First-principles data

At the HSE level, RbNaRhF6 (P312, No. 149) (remark: doubtful) shows a theoretical band gap of 2.32 eV.
According to PET-OMat-S (machine-learned potential), Ti4Fe5Ga (P4/mmm, No. 123) (remark: without LO-TO splitting) has a top optical phonon of 372 cm⁻¹.
According to r²SCAN, Cs2KCoF6 (Fm-3m) has a theoretical band gap of 0.00 eV.
At the GGA-PBEsol level, In4SnSb2Se (Fmm2, No. 42) shows a volume of 33.7 Å³ per atom.
According to GGA-PBEsol, Si3Cr2C2N3 (R3m, No. 160) (at a pressure of 16 GPa) has a density of states within about 0.2 eV of the Fermi level of 0.412 states/eV per atom, a spin polarisation near the Fermi level of -2.57 % and a largest spin moment on one atom of 0.203 μB.
At the GGA-PBEsol level, Ag3Au3O4 (R-3m, No. 166) (+3.6% uniaxial deformation along [0001]) shows a density of states within about 0.2 eV of the Fermi level of 0.715 states/eV per atom, an energy relative to the unstrained cell of 3.254 meV/atom and a uniaxial stress, positive in tension of 1.904 GPa.
According to GGA-PBEsol, NbTa (Cmmm) has a density of states within about 0.2 eV of the Fermi level of 1.401 states/eV per atom and a mean Fermi velocity of 5.404 10⁵ m/s.
At the rVV10 level, Sn2MnSe3S3 (Cm) (+1.5% biaxial strain in the (001) plane) shows a volume of 24.1 Å³ per atom.
At the GGA-PBEsol level, Mn6Ge2P (P-62m, No. 189) (FM) shows a lattice constant a of 6.339 Å, a lattice constant c of 3.079 Å, a density of 7.842 g/cm³ and a mean distance to the nearest neighbour of 2.340 Å.
According to HSE, Ga2SiSe (I-42d, No. 122) has a lattice constant a of 5.683 Å, a lattice constant c of 11.49 Å, a density of 4.411 g/cm³, a mean distance to the nearest neighbour of 2.430 Å and a longest distance from Ga to its first shell of neighbours of 2.558 Å.
At the HSE level, Cu4PtAl5 (P4/mmm) shows a lowest optical phonon at the zone centre (negative if imaginary) of 66.22 cm⁻¹.
According to GGA-PBEsol, Al5WCo4 (P4/mmm, No. 123) has an energy of formation of -0.46 eV per atom.
According to HSE, YBiO2Se (Cmcm, No. 63) (+1.2% (100) biaxial strain) has a lattice constant a of 5.407 Å, a lattice constant b of 12.22 Å, a lattice constant c of 5.500 Å, a density of 7.472 g/cm³, a mean distance to the nearest neighbour of 2.464 Å and a shortest distance from O to its first shell of neighbours of 2.256 Å.
According to GGA-PBEsol, AgIrCu2Al2 (Fmm2) has a volume of 14.5 Å³ per atom.
According to PET-OMat-S (machine-learned potential), Mn2CuGa (F-43m, No. 216) has an elastic constant C11 of 110.1 GPa, an elastic constant C12 of 112.0 GPa and an elastic constant C44 of 81.35 GPa.
At the r²SCAN level, Mn3Pt5 (P2/m, No. 10) (-0.5% (001) biaxial strain) shows a net moment of 0.00 μB per atom.